Relaxed structures from a DFT study of Mg on Al's site at the Al core of the 30° Shockley partial in AlP (F-43m)

They can include metastable forms and reference structures, such as a clean host or a free molecule. Learned potentials proposed many of the starting structures, and made any amorphous part.

The defect in the dipole's cell (Al287MgP288, charge +1), relaxed in r2SCAN:
576
Lattice="20.7067 -18.9869 0.9243 19.6401 18.9869 -0.847 0 0 15.4947" pbc="T T T"
P 12.066 9.079 -0.361
Al 27.742 9.872 -0.306
P 16.6 5.922 -0.196
P 23.322 5.914 -0.163
Al 18.841 6.704 -0.164
Al 25.548 6.707 -0.218
P 18.815 9.074 -0.184
P 25.519 9.073 -0.228
Al 14.32 9.86 -0.248
Al 21.052 9.86 -0.178
P 14.344 12.236 -0.23
P 21.054 12.231 -0.15
Al 16.594 13.026 -0.158
Al 23.286 13.018 -0.179
P 21.16 2.754 -0.079
Al 23.385 3.546 -0.1
Al 16.667 3.556 -0.128
P 16.657 15.401 -0.077
P 23.308 15.389 -0.109
Al 18.91 16.205 -0.055
Al 14.694 0.403 0.041
Al 21.283 0.386 0.045
P 12.533 -0.445 0.126
P 19.056 -0.4 0.054
Al 19.192 -2.768 0.165
Al 25.949 -2.776 0.239
Al 12.557 -2.819 0.27
P 28.297 -6.709 0.377
Al 10.36 -6.078 0.443
P 10.397 -3.753 0.449
P 30.576 -3.472 0.385
Al 30.542 -5.874 0.467
P 8.101 -6.76 0.567
Al 5.883 -2.794 0.676
Al 32.883 -2.778 0.744
P 5.934 -0.411 0.809
Al 3.777 0.428 0.912
P 33.225 -0.461 1.036
P 39.815 -0.407 1.014
Al 37.597 0.395 1.068
Mg 31.05 0.592 1.065
P 4.089 2.783 1.151
Al 6.365 3.55 1.219
P 6.42 5.922 1.323
Al 33.339 3.653 1.37
P 33.373 6.006 1.433
Al 8.681 6.681 1.5
P 9.255 -0.593 1.609
P 11.031 2.714 1.607
P 31.128 2.972 1.576
Al 28.885 6.765 1.604
P 28.871 9.122 1.618
Al 10.941 9.889 1.556
Al 13.271 3.545 1.724
P 13.215 5.916 1.65
P 26.672 5.935 1.715
Al 15.464 6.703 1.728
P 15.449 9.076 1.701
Al 24.401 9.858 1.717
P 24.397 12.226 1.742
P 17.797 2.759 1.831
P 24.506 2.755 1.843
Al 20.031 3.546 1.845
Al 26.715 3.567 1.766
P 19.965 5.915 1.781
Al 22.199 6.702 1.772
P 22.17 9.071 1.755
Al 17.694 9.861 1.752
P 17.709 12.235 1.779
Al 19.95 13.026 1.797
P 20.003 15.399 1.874
Al 22.241 16.204 1.855
P 15.722 -0.399 2.032
P 22.424 -0.409 1.989
P 29.042 -0.416 2.009
Al 11.36 0.384 1.98
Al 17.943 0.394 1.989
Al 24.643 0.388 1.974
P 18.101 -16.216 2.106
Al 20.334 -15.416 2.074
P 20.329 -3.559 2.109
Al 15.852 -2.768 2.134
Al 22.563 -2.776 2.118
P 20.395 -13.044 2.156
Al 22.636 -12.257 2.168
Al 15.958 -12.218 2.207
P 15.95 -9.855 2.24
P 22.655 -9.884 2.199
Al 18.182 -9.077 2.198
Al 24.899 -9.103 2.245
P 18.155 -6.71 2.186
P 24.889 -6.73 2.221
Al 20.389 -5.928 2.172
P 13.635 -3.571 2.229
P 27.095 -3.577 2.208
Al 13.677 -5.941 2.265
Al 27.133 -5.945 2.291
Al 9.226 -2.898 2.3
Al 29.328 -2.742 2.251
P 29.408 -9.916 2.384
Al 11.47 -9.104 2.37
P 11.456 -6.744 2.405
P 31.665 -6.706 2.432
Al 6.982 -5.978 2.514
Al 33.927 -5.956 2.626
P 6.999 -3.614 2.563
Al 7.245 0.395 2.618
P 33.979 -3.582 2.706
Al 36.244 -2.782 2.787
P 2.753 -0.407 2.86
Al 0.543 0.403 2.91
P 36.439 -0.406 2.984
Al 34.236 0.428 2.993
P 7.545 2.716 3.14
P 34.402 2.791 3.282
Al 32.244 6.748 3.391
Al 9.827 3.46 3.48
Al 29.992 3.663 3.5
P 9.82 5.854 3.465
P 30 6.011 3.534
P 12.066 9.076 3.515
Al 12.065 6.688 3.566
P 25.525 9.085 3.645
Al 14.318 9.862 3.628
Al 27.749 9.889 3.564
P 14.339 12.24 3.649
P 14.407 2.753 3.7
P 27.82 2.784 3.715
P 16.595 5.912 3.679
P 23.324 5.919 3.709
Al 18.838 6.7 3.712
Al 25.548 6.718 3.654
P 18.818 9.072 3.69
Al 21.056 9.861 3.696
P 21.068 12.235 3.723
Al 16.59 13.025 3.715
Al 23.302 13.029 3.695
P 21.16 2.755 3.792
Al 16.657 3.542 3.75
Al 23.382 3.55 3.77
P 16.644 15.401 3.795
P 23.359 15.406 3.763
Al 18.894 16.201 3.819
P 19.084 -0.406 3.92
P 25.739 -0.413 3.948
Al 14.54 0.393 3.936
Al 21.298 0.388 3.91
Al 27.931 0.421 3.872
P 21.436 -16.211 4.007
Al 23.684 -15.415 4.02
Al 19.203 -2.773 4.038
P 12.28 -0.409 4.046
Al 16.995 -15.41 4.054
P 17.046 -13.036 4.133
P 23.752 -13.044 4.109
Al 19.281 -12.248 4.1
P 19.292 -9.875 4.133
Al 21.53 -9.091 4.133
P 21.512 -6.719 4.118
Al 17.033 -5.932 4.125
Al 23.753 -5.939 4.145
P 16.979 -3.564 4.066
P 23.699 -3.567 4.076
Al 12.493 -2.775 4.149
Al 25.938 -2.78 4.111
Al 26.002 -12.261 4.175
P 26.032 -9.885 4.195
Al 14.828 -9.09 4.189
P 14.806 -6.725 4.185
P 12.601 -9.885 4.275
Al 28.283 -9.101 4.299
P 28.291 -6.713 4.253
Al 10.307 -5.916 4.325
Al 30.536 -5.89 4.341
P 10.258 -3.51 4.337
P 30.547 -3.487 4.251
P 8.095 -6.733 4.44
Al 5.96 -2.791 4.544
Al 32.827 -2.782 4.625
P 6.23 -0.416 4.635
Al 3.965 0.394 4.758
P 33.075 -0.397 4.929
P 39.744 -0.409 4.89
Al 37.534 0.404 4.942
P 4.123 2.763 5.016
Al 6.386 3.54 5.076
P 6.43 5.915 5.185
Al 33.359 3.631 5.254
P 33.354 5.985 5.319
Al 31.08 0.642 5.395
Al 8.686 6.682 5.368
Al 10.942 9.891 5.429
P 10.987 2.683 5.507
P 31.11 2.932 5.453
P 13.204 5.898 5.528
Al 28.875 6.771 5.476
P 28.868 9.125 5.486
Al 13.247 3.521 5.608
Al 26.697 3.576 5.644
P 26.664 5.941 5.588
Al 15.456 6.693 5.601
Al 22.201 6.7 5.646
P 15.446 9.068 5.572
P 22.17 9.068 5.63
Al 17.692 9.858 5.623
Al 24.401 9.853 5.592
P 17.711 12.232 5.647
P 24.393 12.22 5.621
P 17.803 2.758 5.702
P 24.492 2.757 5.717
Al 20.036 3.545 5.72
P 19.968 5.913 5.654
Al 19.952 13.025 5.665
P 20.009 15.399 5.735
Al 22.246 16.209 5.711
P 15.74 -0.406 5.843
Al 17.956 0.392 5.833
Al 20.321 -15.413 5.95
P 22.395 -0.413 5.87
P 29.088 -0.399 5.854
Al 24.603 0.39 5.855
P 18.081 -16.212 5.981
P 20.389 -13.041 6.031
Al 22.63 -12.249 6.043
Al 20.383 -5.933 6.05
P 20.322 -3.564 5.989
Al 15.853 -2.774 5.99
Al 22.555 -2.78 5.995
Al 15.947 -12.231 6.085
P 15.941 -9.866 6.121
P 22.655 -9.877 6.073
Al 18.175 -9.084 6.076
Al 24.901 -9.096 6.121
P 18.149 -6.716 6.066
P 24.895 -6.72 6.096
Al 13.68 -5.948 6.121
P 13.636 -3.58 6.06
P 27.105 -3.552 6.085
Al 29.356 -2.767 6.145
Al 11.239 0.374 6.065
Al 11.469 -9.111 6.21
P 11.457 -6.752 6.208
Al 27.14 -5.932 6.168
P 29.41 -9.916 6.256
P 31.664 -6.703 6.308
Al 6.978 -5.989 6.4
Al 9.198 -2.893 6.401
Al 33.921 -5.934 6.498
P 6.978 -3.629 6.476
P 33.96 -3.548 6.58
Al 36.237 -2.782 6.661
P 2.772 -0.399 6.659
Al 0.554 0.404 6.731
Al 7.124 0.418 6.706
P 36.391 -0.405 6.859
Al 34.182 0.428 6.962
P 7.508 2.753 7.037
P 9.21 -0.584 7.08
P 34.388 2.79 7.179
P 9.813 5.868 7.341
Al 32.235 6.765 7.277
Al 9.804 3.48 7.368
Al 29.976 3.664 7.427
P 29.995 6.013 7.395
Al 12.062 6.693 7.44
P 12.067 9.08 7.388
Al 27.741 9.871 7.439
Al 25.545 6.707 7.537
P 25.518 9.073 7.522
Al 14.319 9.865 7.496
P 14.344 12.245 7.51
P 14.432 2.756 7.57
P 27.807 2.786 7.58
Al 16.669 3.554 7.62
P 16.602 5.92 7.551
P 23.32 5.914 7.587
Al 18.842 6.703 7.584
P 18.817 9.072 7.563
Al 21.054 9.858 7.569
P 21.056 12.229 7.596
Al 16.596 13.027 7.584
Al 23.287 13.017 7.568
P 23.311 15.388 7.637
P 21.159 2.752 7.672
Al 23.384 3.546 7.656
P 16.658 15.402 7.658
Al 18.911 16.206 7.685
P 19.054 -0.402 7.803
P 25.734 -0.409 7.793
Al 14.696 0.402 7.789
Al 21.28 0.385 7.797
Al 27.924 0.428 7.754
P 21.441 -16.212 7.869
Al 16.985 -15.412 7.935
Al 23.691 -15.416 7.879
P 16.961 -3.557 7.942
P 23.7 -3.566 7.949
Al 19.19 -2.77 7.914
P 12.534 -0.445 7.874
P 17.04 -13.04 8.01
P 23.755 -13.045 7.973
Al 26.008 -12.27 8.042
Al 19.276 -12.25 7.976
P 19.291 -9.878 8.007
Al 21.53 -9.092 8.008
P 21.514 -6.721 7.992
Al 17.023 -5.928 8.001
Al 23.754 -5.938 8.02
Al 12.557 -2.82 8.018
Al 25.937 -2.773 7.991
P 26.035 -9.89 8.066
Al 14.818 -9.083 8.066
P 14.791 -6.714 8.062
P 28.292 -6.712 8.127
P 30.558 -3.487 8.138
P 12.582 -9.858 8.15
Al 28.284 -9.102 8.172
Al 10.36 -6.079 8.191
Al 30.538 -5.887 8.218
P 10.397 -3.754 8.197
P 8.102 -6.761 8.313
Al 5.884 -2.794 8.422
Al 32.831 -2.727 8.522
P 5.937 -0.411 8.553
P 39.794 -0.404 8.742
Al 3.782 0.429 8.653
Al 37.571 0.398 8.79
P 32.978 -0.356 8.858
P 4.092 2.784 8.896
Al 6.367 3.552 8.966
Al 33.313 3.625 9.149
P 6.422 5.923 9.07
P 33.352 5.983 9.191
Al 8.683 6.683 9.248
P 31.084 2.924 9.325
Al 10.943 9.893 9.305
P 9.255 -0.593 9.356
P 11.031 2.713 9.355
P 13.216 5.916 9.398
Al 28.88 6.767 9.354
P 15.45 9.075 9.442
P 28.87 9.123 9.361
Al 13.271 3.545 9.471
Al 26.725 3.561 9.544
P 19.966 5.915 9.53
P 26.672 5.93 9.466
Al 15.465 6.703 9.473
Al 22.199 6.702 9.523
P 22.17 9.072 9.504
Al 17.695 9.862 9.496
Al 24.401 9.858 9.467
P 17.711 12.235 9.521
P 24.396 12.227 9.491
Al 19.951 13.026 9.54
P 17.798 2.759 9.58
P 24.511 2.756 9.598
Al 20.032 3.546 9.597
P 20.005 15.4 9.614
Al 22.242 16.205 9.598
P 22.424 -0.409 9.742
P 29 -0.422 9.671
Al 11.36 0.384 9.728
Al 17.944 0.394 9.739
Al 24.643 0.389 9.735
P 18.089 -16.217 9.849
Al 20.327 -15.416 9.818
P 15.723 -0.399 9.78
P 20.391 -13.044 9.902
Al 22.633 -12.256 9.915
P 22.655 -9.883 9.947
Al 18.175 -9.084 9.947
P 18.152 -6.715 9.934
Al 20.386 -5.93 9.921
P 20.327 -3.561 9.858
Al 15.852 -2.768 9.882
Al 22.561 -2.776 9.869
Al 31.06 0.65 9.923
Al 15.942 -12.232 9.96
P 15.942 -9.866 9.989
Al 24.9 -9.1 9.993
P 24.891 -6.726 9.969
Al 13.676 -5.942 10.013
Al 27.135 -5.937 10.042
P 13.635 -3.571 9.976
P 27.092 -3.565 9.959
Al 9.225 -2.898 10.047
Al 29.33 -2.747 10.006
P 29.41 -9.913 10.133
Al 11.469 -9.106 10.12
P 11.455 -6.745 10.152
P 31.669 -6.701 10.182
Al 6.981 -5.977 10.259
P 6.999 -3.613 10.31
Al 33.93 -5.941 10.363
P 33.986 -3.563 10.435
Al 7.244 0.395 10.365
Al 36.258 -2.783 10.528
P 2.756 -0.407 10.595
Al 0.548 0.405 10.635
P 36.466 -0.413 10.708
Al 34.252 0.375 10.788
P 7.545 2.716 10.888
P 34.395 2.762 11.041
Al 9.827 3.46 11.227
P 9.82 5.854 11.212
Al 32.243 6.753 11.153
Al 30.036 3.688 11.311
P 29.997 6.034 11.28
Al 12.064 6.688 11.313
P 12.067 9.076 11.262
Al 27.748 9.893 11.309
P 14.407 2.753 11.447
P 16.595 5.914 11.426
Al 25.551 6.714 11.407
P 18.816 9.074 11.437
P 25.525 9.083 11.393
Al 14.319 9.859 11.368
Al 21.055 9.864 11.444
P 14.344 12.235 11.381
Al 23.3 13.031 11.442
P 21.166 2.756 11.543
P 27.863 2.764 11.468
Al 16.656 3.543 11.497
Al 23.389 3.55 11.526
P 23.325 5.919 11.458
Al 18.837 6.702 11.459
P 21.066 12.238 11.47
Al 16.593 13.023 11.459
P 16.654 15.396 11.535
P 23.356 15.409 11.51
Al 18.901 16.202 11.561
P 21.437 -16.209 11.746
P 19.087 -0.404 11.67
P 25.765 -0.405 11.696
Al 14.539 0.393 11.683
Al 21.303 0.389 11.664
Al 27.986 0.386 11.658
Al 16.98 -15.417 11.801
Al 23.684 -15.413 11.763
Al 19.277 -12.25 11.847
P 16.98 -3.563 11.814
P 23.703 -3.564 11.825
Al 19.204 -2.772 11.786
P 12.28 -0.409 11.794
P 17.042 -13.042 11.88
P 23.754 -13.041 11.854
Al 26.004 -12.257 11.922
P 19.291 -9.877 11.88
P 26.036 -9.88 11.941
Al 14.83 -9.088 11.939
Al 21.53 -9.09 11.88
P 14.808 -6.723 11.933
P 21.514 -6.718 11.865
Al 17.034 -5.931 11.873
Al 23.756 -5.936 11.894
Al 12.493 -2.774 11.897
Al 25.942 -2.77 11.869
P 12.604 -9.88 12.024
Al 28.287 -9.092 12.046
P 28.3 -6.702 11.999
P 30.576 -3.459 11.997
Al 10.306 -5.915 12.072
Al 30.545 -5.866 12.087
P 10.258 -3.509 12.084
P 8.094 -6.731 12.185
Al 5.958 -2.791 12.291
Al 32.877 -2.757 12.379
P 6.226 -0.415 12.382
Al 3.959 0.395 12.502
Al 31.151 0.659 12.529
P 39.781 -0.41 12.62
Al 37.582 0.405 12.663
P 33.223 -0.428 12.76
P 4.12 2.764 12.761
Al 6.384 3.54 12.823
P 6.43 5.916 12.932
Al 33.353 3.627 13.014
P 33.367 5.987 13.069
Al 8.686 6.683 13.114
P 31.14 2.915 13.23
Al 28.872 6.786 13.221
P 28.866 9.138 13.232
Al 10.941 9.895 13.175
P 10.986 2.683 13.255
P 13.204 5.898 13.275
P 26.671 5.929 13.335
Al 15.456 6.695 13.348
P 15.445 9.07 13.318
Al 24.401 9.855 13.338
P 17.802 2.76 13.449
Al 13.246 3.521 13.355
Al 26.731 3.557 13.395
P 19.967 5.915 13.402
Al 22.2 6.701 13.394
P 22.17 9.07 13.377
Al 17.691 9.86 13.371
P 17.709 12.234 13.397
P 24.391 12.222 13.368
Al 19.95 13.028 13.413
P 24.511 2.758 13.467
Al 20.035 3.547 13.466
P 20.005 15.402 13.484
Al 22.243 16.21 13.46
P 15.74 -0.405 13.59
P 22.411 -0.409 13.62
P 29.231 -0.336 13.623
Al 17.956 0.394 13.581
Al 24.625 0.39 13.602
P 18.091 -16.21 13.719
Al 20.325 -15.41 13.691
P 20.326 -3.56 13.737
Al 15.853 -2.772 13.738
Al 22.559 -2.776 13.743
P 20.394 -13.039 13.775
Al 15.952 -12.227 13.834
Al 22.634 -12.245 13.789
P 22.66 -9.873 13.819
Al 18.179 -9.081 13.823
P 18.152 -6.712 13.813
P 24.904 -6.712 13.843
Al 20.387 -5.93 13.797
P 13.637 -3.577 13.808
P 27.131 -3.535 13.829
Al 11.237 0.374 13.812
P 15.947 -9.861 13.869
Al 24.906 -9.089 13.868
Al 13.681 -5.946 13.868
Al 27.151 -5.916 13.913
Al 29.38 -2.703 13.881
P 29.411 -9.915 14.002
Al 11.469 -9.105 13.958
P 11.458 -6.747 13.955
P 31.667 -6.699 14.052
Al 6.977 -5.989 14.148
Al 9.197 -2.892 14.148
Al 33.934 -5.96 14.238
P 6.976 -3.629 14.224
P 33.997 -3.594 14.31
Al 36.26 -2.784 14.407
P 2.774 -0.398 14.409
Al 0.557 0.404 14.482
Al 7.119 0.417 14.455
P 36.528 -0.419 14.596
Al 34.339 0.398 14.679
P 9.207 -0.584 14.827
P 7.506 2.752 14.784
P 34.425 2.778 14.92
Al 32.241 6.776 15.017
Al 9.802 3.479 15.115
P 9.812 5.868 15.087
P 29.997 6.04 15.134
Al 30.02 3.694 15.171
Al 12.061 6.692 15.187
P 14.431 2.757 15.317
P 27.845 2.779 15.337
P 25.764 -0.41 15.541
Al 27.968 0.405 15.517
P 21.441 -16.211 15.615
Al 23.69 -15.416 15.626
Al 17.002 -15.409 15.68
P 23.756 -13.044 15.719
Al 19.286 -12.246 15.722
P 21.518 -6.717 15.738
Al 17.025 -5.924 15.747
P 16.963 -3.554 15.689
P 23.708 -3.564 15.695
P 17.055 -13.036 15.755
Al 26.009 -12.268 15.789
P 19.298 -9.874 15.754
P 26.037 -9.888 15.813
Al 14.822 -9.076 15.811
Al 21.535 -9.089 15.755
P 14.793 -6.709 15.809
Al 23.758 -5.935 15.765
P 12.587 -9.847 15.896
Al 28.286 -9.099 15.917
